Task: estimate the HSE06 + one-dimensional multiphonon theory result for the V$_{O}$–V$_{O}$ pair in wurtzite ZnO (P6$_{3}$mc, No. 186) (net spin 0 μB at charge +2 and 1 μB at charge +1) (remark: one charge is never the lowest (negative U); from an extrapolated curve; near or past the s-wave limit, so it only shows fast capture; such values missed their lab check badly, and real capture can be far faster).
Answer: direct multiphonon capture cross-section at 300 K (electron capture at charge +2) 2.9e-13 cm², direct multiphonon capture cross-section at 150 K (electron capture at charge +2) 1.5e-13 cm², direct multiphonon capture cross-section at 450 K (electron capture at charge +2) 3.3e-13 cm², direct multiphonon capture coefficient at 300 K (electron capture at charge +2) 6.8e-06 cm³/s and activation energy of the capture cross-section near 300 K (electron capture at charge +2) 0.01 eV

Task: estimate the r2SCAN + one-dimensional multiphonon theory with HSE06 coupling result for Mn$_{Si}$ in β-Si$_{3}$N$_{4}$ (net spin 4 μB at charge -1 and 5 μB at charge -2) (remark: from an extrapolated curve; other routes probably dominate; such values missed their lab check badly, and real capture can be far faster).
Answer: direct multiphonon capture cross-section at 300 K (hole capture at charge -2) 1.3e-22 cm²

Task: estimate the HSE06 + one-dimensional multiphonon theory result for Os$_{Si}$ in alpha-quartz SiO$_{2}$ (net spin 2 μB at charge 0 and 3 μB at charge -1, in a metastable form at charge 0) (remark: a lower electronic state was found; the carrier changes its orbital on the way; other routes probably dominate; such values missed their lab check badly, and real capture can be far faster).
Answer: direct multiphonon capture cross-section at 300 K (electron capture at charge 0) 3.3e-23 cm², direct multiphonon capture cross-section at 150 K (electron capture at charge 0) 6e-24 cm², direct multiphonon capture cross-section at 450 K (electron capture at charge 0) 1.9e-22 cm², direct multiphonon capture coefficient at 300 K (electron capture at charge 0) 5.5e-16 cm³/s and activation energy of the capture cross-section near 300 K (electron capture at charge 0) 0.09 eV

Task: estimate the HISS + one-dimensional multiphonon theory with HSE06 coupling result for S$_{O}$ in ZnGaInO$_{4}$ (P2/m, No. 10) (with its cations ordered, on the O site with 2 Ga + 2 Zn neighbours at a mean 2.03 Å, net spin 1 μB at charge +1 and 0 μB at charge 0, in a metastable form at charge 0) (remark: one charge is never the lowest (negative U); such values missed their lab check badly, and real capture can be far faster).
Answer: direct multiphonon capture cross-section at 300 K (hole capture at charge 0) 8.1e-16 cm²

Task: estimate the r2SCAN + one-dimensional multiphonon theory with HSE06 coupling result for interstitial H next to interstitial N in monoclinic HfO2 (P21/c) (net spin 1 μB at charge +1 and 0 μB at charge 0, in a metastable form at charge 0) (remark: one charge is never the lowest (negative U); other routes probably dominate; such values missed their lab check badly, and real capture can be far faster).
Answer: direct multiphonon capture cross-section at 300 K (electron capture at charge +1) 7e-20 cm²

Q: What does r2SCAN + one-dimensional multiphonon theory with HSE06 coupling give for Pd$_{Al}$ in α-Al$_{2}$O$_{3}$ (R$\bar{3}$c, No. 167) (net spin 1 μB at charge -2 and 0 μB at charge -3) (remark: other routes probably dominate; such values missed their lab check badly, and real capture can be far faster)?
A: The direct multiphonon capture cross-section at 300 K (electron capture at charge -2) is 1.6e-21 cm².

Task: estimate the r2SCAN + one-dimensional multiphonon theory with HSE06 coupling result for W$_{i}$ in diamond cubic Si (Fd$\bar{3}$m, No. 227) (net spin 1 μB at charge +1 and 0 μB at charge 0) (remark: the carrier changes its orbital on the way; from an extrapolated curve; other routes probably dominate; such values missed their lab check badly, and real capture can be far faster).
Answer: direct multiphonon capture cross-section at 300 K (hole capture at charge 0) 2.6e-15 cm²

Task: estimate the r2SCAN + one-dimensional multiphonon theory with HSE06 coupling result for W$_{i}$ in 4H-SiC (P6$_{3}$mc, No. 186) (net spin 0 μB at charge +2 and 1 μB at charge +1) (remark: depends on where the coupling is taken; such values missed their lab check badly, and real capture can be far faster).
Answer: direct multiphonon capture cross-section at 300 K (hole capture at charge +1) 4.6e-19 cm²

Q: What does r2SCAN + one-dimensional multiphonon theory with HSE06 coupling give for N$_{i}$ in beta-Ga$_{2}$O$_{3}$ (C2/m, No. 12) (net spin 0 μB at charge +3 and 1 μB at charge +2, in a metastable form at charge +3) (remark: the same atoms are lower as another defect; from an extrapolated curve; other routes probably dominate; depends on where the coupling is taken; such values missed their lab check badly, and real capture can be far faster)?
A: The direct multiphonon capture cross-section at 300 K (electron capture at charge +3) is 2e-16 cm².

Q: What does r2SCAN + one-dimensional multiphonon theory with HSE06 coupling give for Ti$_{i}$ in wurtzite GaN (P6$_{3}$mc, No. 186) (net spin 0 μB at charge +4 and 1 μB at charge +3) (remark: from an extrapolated curve; other routes probably dominate; such values missed their lab check badly, and real capture can be far faster)?
A: The direct multiphonon capture cross-section at 300 K (electron capture at charge +4) is 3.5e-20 cm².